{"formula": "Mn24Pd5", "sg": "C2", "case": "(001) surface", "xc": "DFT-r2SCAN", "γ_surf [J/m²]": 1.54}
{"formula": "Li₆NI₃", "sg": "Fm3̄m, cubic", "case": "(1 1 1) facet", "xc": "DFT-r2SCAN", "remark": "perhaps lowered by a distortion", "γ_surf [J/m²]": 0.32}
{"formula": "YFe₃Co₂", "sg": "P6/mmm, hexagonal", "case": "(0001) facet", "xc": "DFT-r2SCAN", "γ_surf [J/m²]": 2.15}
{"formula": "Pd₅Se", "sg": "C2/m, monoclinic", "case": "(1 1 1) facet", "xc": "DFT-r2SCAN", "γ_surf [J/m²]": 0.99}
{"formula": "LiZn₂GaSe₄", "sg": "I4̄2m, tetragonal", "case": "(1 0 2) facet", "xc": "r2SCAN+rVV10", "γ_surf [J/m²]": 0.57}
{"formula": "W₄Tc", "sg": "I4/m, tetragonal", "case": "(4 3 1) facet", "xc": "DFT-r2SCAN", "γ_surf [J/m²]": 3.47}
{"formula": "ordered Hg₀.₂Zn₀.₈Se", "sg": "P2₁, monoclinic", "case": "(1 0 2) facet", "xc": "r2SCAN+rVV10", "γ_surf [J/m²]": 0.45}
{"formula": "LuMnCoSi₂", "sg": "P4/nmm, tetragonal", "case": "(1 0 4) facet", "xc": "DFT-r2SCAN", "γ_surf [J/m²]": 1.87}